Simulation summary

[r²SCAN] manganese nickel arsenide Mn5Ni3As4 in Pm: density ρ = 7.28 g/cm³, cohesive energy = 3.86 eV atom⁻¹, N(E_F) = 0.26 per eV per atom
[r²SCAN+rVV10] CoPtS2Br2 in R-3m: density ρ = 6.10 g/cm³, formation energy ΔE_cp relative to the most competing phases = 18 meV/atom, cohesive energy = 3.89 eV atom⁻¹
[GGA-PBE] barium cadmium titanium sulfide BaCdTiS4 in I-4: density ρ = 3.62 g/cm³, formation energy ΔE_cp relative to the most competing phases = 69 meV/atom, cohesive energy = 4.20 eV atom⁻¹
[GGA-PBE] tungsten aluminum germanide W8AlGe in R-3m: density ρ = 16.48 g/cm³, formation energy ΔE_cp relative to the most competing phases = 119 meV/atom, cohesive energy = 7.34 eV atom⁻¹, N(E_F) = 0.50 per eV per atom
[r²SCAN] barium lanthanum oxide Ba3La4O9 in R3: density ρ = 5.84 g/cm³, formation energy ΔE_cp relative to the most competing phases = 43 meV/atom, cohesive energy = 6.27 eV atom⁻¹
[r²SCAN+U] potassium thallium vanadium oxide KTlVO4 in P-3m1, no spin: density ρ = 5.24 g/cm³
[r²SCAN] LiOsSi in Pnma: density ρ = 9.18 g/cm³, cohesive energy = 5.13 eV atom⁻¹, N(E_F) = 0.266 per eV per atom
[r²SCAN+rVV10] AgSc2S3Cl in P3m1: density ρ = 3.82 g/cm³, formation energy ΔE_cp relative to the most competing phases = 102 meV/atom, cohesive energy = 4.89 eV atom⁻¹
[r²SCAN] Bi2Mn2Se5 in R-3m: density ρ = 6.03 g/cm³, formation energy ΔE_cp relative to the most competing phases = 20 meV/atom, cohesive energy = 3.27 eV atom⁻¹
[r²SCAN] thallium niobium fluoride TlNbF6 in R-3: density ρ = 5.27 g/cm³, cohesive energy = 4.82 eV atom⁻¹
[r²SCAN+rVV10] thallium silver cadmium telluride TlAgCd2Te3 in R3m: density ρ = 6.75 g/cm³, formation energy ΔE_cp relative to the most competing phases = 71 meV/atom, cohesive energy = 2.57 eV atom⁻¹
[r²SCAN] Y-Fe-Co compound YFeCo4 in P6/mmm: density ρ = 7.52 g/cm³, formation energy ΔE_cp relative to the most competing phases = 48 meV/atom, cohesive energy = 4.73 eV atom⁻¹, N(E_F) = 0.96 per eV per atom
[GGA-PBE] Y5C8Cl2 in C2/m: density ρ = 3.92 g/cm³, cohesive energy = 6.41 eV atom⁻¹, N(E_F) = 0.24 per eV per atom
[r²SCAN] cobalt palladium telluride CoPd2Te4 in C2/m: density ρ = 8.27 g/cm³, formation energy ΔE_cp relative to the most competing phases = 59 meV/atom, cohesive energy = 3.37 eV atom⁻¹, N(E_F) = 0.58 per eV per atom
[r²SCAN+U] CrGeO3(OH) in Pm: density ρ = 5.27 g/cm³, formation energy ΔE_cp relative to the most competing phases = 27 meV/atom
[r²SCAN] scandium palladium silver silicide ScPdAgSi2 in I-4m2, no spin: density ρ = 6.30 g/cm³, cohesive energy = 4.61 eV atom⁻¹, N(E_F) = 0.32 per eV per atom